Computed values

Formula, Case, Functional, Remark, Mean initial-state O 1s binding-energy shift (relative to the same atoms without the defect) [eV]
low-density amorphous structure of InGaZnO4 at 4.75 grams per cubic centimetre, "16 non-hydroxyl O atoms (those within 4 Å of the defect) at an O vacancy holding two H (charge +2; as one H on metal and a hydroxyl; the missing O was bonded to 2 In, 1 Ga and 1 Zn; nearest metals Ga at 1.9 Å, In at 2.2 Å, In at 2.6 Å, Zn at 2.6 Å and Zn at 3.5 Å)", r2SCAN, "not checked against measurements; a learned potential made the glass; without the cell's charged background, about 0.2 eV higher per unit of positive charge", 0.32